Computed values

## O vacancy near the interface of orthorhombic HfO2(100) on amorphous SiO2, distance to interface 2 = 4.6 Å, in a-SiO2, Si coordination number 2
r2SCAN results
remark: one site in one model; a metastable level in HSE06; the same calculation in HSE06 missed its lab check
ε(+1/0) − E_VBM (orthorhombic HfO2): 0.05 eV